compound  space group  functional  remark  formation energy [eV/atom]  experiment
TaSi$_2$  P6/mmm  PBEsol  -  -0.08  TaSi2 (P6222): formation enthalpy -119.3 kJ/mol (298 K)
PdIr$_3$GeSi  Pmma  PBE  -  -0.19  -
Ga4AlN5  I-4  PW91  doubtful: it includes the strain energy of another functional's geometry  -0.60  -
Be$_2$AsI  P3m1  LDA  -  -0.24  -